First-principles data

InGa3AlP5 (space group Cm) was studied in LDA, where its hole mass (harmonic mean over directions) equals 0.372 m_e and its energy of mixing from Ga4AlP5 and In4AlP5 in the Imm2 structure equals 10.47 meV/atom.
Within GGA-PBEsol, NaRbO2 (space group Imm2) (remark: doubtful) is found to have a hole mass (harmonic mean over directions) of 5.382 m_e.
Within SCAN, Al<sub>3</sub>P<sub>2</sub>As (space group P-4m2) (pressurized to 2 GPa) is found to have a theoretical band gap of 1.70 eV.
Within HSE06+D3, antimony sulfobromide (space group C2/m) (pressurized to 8 GPa) (remark: without LO-TO splitting) is found to have a top optical phonon of 351 cm⁻¹.
RbAuS (space group P-6m2) was studied in RPA@r²SCAN, where its energy of formation equals -0.71 eV per atom.
Within GGA-PBEsol, MgZn<sub>6</sub>Te<sub>7</sub> (space group R3m) (remark: doubtful) is found to have a mean electronic relative permittivity of 8.531, a mean lattice thermal conductivity at 300 K of 11.74 W/(m K), a lattice thermal conductivity across the c axis at 300 K of 12.84 W/(m K), a lattice thermal conductivity along the c axis at 300 K of 9.561 W/(m K), a mean lattice thermal conductivity at 300 K with a single isotope of each element of 12.17 W/(m K) and a long-wavelength refractive index (mean over directions) of 2.921.
Within optB88-vdW, Ca<sub>3</sub>In<sub>3</sub>S<sub>3</sub>ICl<sub>2</sub> (space group Cm) (remark: doubtful: it includes the strain energy of another functional's geometry) is found to have an energy of mixing from CaInSCl and CaInSI in the R3m structure of 2.610 meV/atom.
Within PET-MAD-S 1.6 (machine-learned potential), AgHg<sub>2</sub>InS<sub>4</sub> (space group I-42m) (uniaxial ε_[001] = +3%, ε<sub>⊥</sub> = 0) (remark: without LO-TO splitting) is found to have a top optical phonon of 288 cm⁻¹.
Within GGA-PBEsol, SrNiF<sub>6</sub> (space group R-3m) (pressurized to 16 GPa) is found to have a lowest optical phonon at the zone centre (negative if imaginary) of -114.7 cm⁻¹.
Within HSE, ordered Hf<sub>2.5</sub>Ti<sub>0.5</sub>In (space group C222) is found to have a highest zone-centre vibration of the computed cell of 221.4 cm⁻¹ and an energy of mixing from Ti3In and Hf3In in the I4/mmm structure of 17.63 meV/atom.
Ca<sub>2</sub>SnSe<sub>2</sub>S (space group Imm2) ((001) in-plane biaxial strain of +1.5%) was studied in r²SCAN (remark: without LO-TO splitting), where its top optical phonon equals 210 cm⁻¹.
Within HSEsol, RhCo<sub>2</sub>Sn (space group P4/mmm) is found to have a net moment of 0.89 μB per atom.
Within PET-OMat-S (machine-learned potential), CuTa<sub>2</sub>Sb<sub>3</sub> (space group P-4m2) (at the lattice parameters of CuZr<sub>2</sub>Sb<sub>3</sub>) (remark: without LO-TO splitting) is found to have a top optical phonon of 152 cm⁻¹.
Cr<sub>5</sub>Pb (space group Cmmm) (at the lattice parameters of V<sub>5</sub>Pb) was studied in LDA (remark: doubtful), where its net moment equals 0.34 μB per atom.
Within r²SCAN+rVV10, ZrNiAgAl (space group P-3m1) is found to have a volume of 16.4 Å³ per atom.
Within GGA-PBEsol, LaNi<sub>2</sub>Mg (space group R-3m) is found to have an energy of formation of -0.20 eV per atom.
Within OFR2, Hf<sub>2</sub>CrN<sub>3</sub> (space group Immm) (biaxially strained by +1.5% in the (001) plane, cell otherwise fixed) is found to have a net moment of 0.41 μB per atom.
Within PET-OMat-S (machine-learned potential), Co<sub>3</sub>Ga<sub>2</sub>Ge<sub>2</sub> (space group Immm) is found to have a volume of 13.4 Å³ per atom.
Within r²SCAN-L, Mg3Ca (space group Fm-3m) is found to have a volume of 25.1 Å³ per atom.
Within PET-OMAD-S (machine-learned potential), Pd<sub>2</sub>CuSn<sub>4</sub> (space group R-3m) (shear strain of +5.4% between the [0001] and [1-100] directions) is found to have an energy relative to the unstrained cell of 6.669 meV/atom and a shear stress of 1.924 GPa.
vanadium disilicide (space group Fddd) was studied in r²SCAN, where its lowest optical phonon at the zone centre (negative if imaginary) equals 208.0 cm⁻¹.
Within r²SCAN, ordered Mg<sub>0.5</sub>Cd<sub>0.5</sub>Se (space group P-4m2) ((100) in-plane biaxial strain of +0.75%) is found to have a theoretical smallest direct gap of 1.863 eV.
Within PET-OMAD-S (machine-learned potential), zinc diarsenide (space group I4<sub>1</sub>22) is found to have a mean lattice thermal conductivity at 300 K of 3.552 W/(m K), a lattice thermal conductivity across the c axis at 300 K of 2.723 W/(m K), a lattice thermal conductivity along the c axis at 300 K of 5.209 W/(m K) and a mean lattice thermal conductivity at 300 K with a single isotope of each element of 3.575 W/(m K).
Within optB88-vdW, CdHg2Te2Se (space group Cmc21) (remark: doubtful: it includes the strain energy of another functional's geometry) is found to have an energy of formation of -0.20 eV per atom.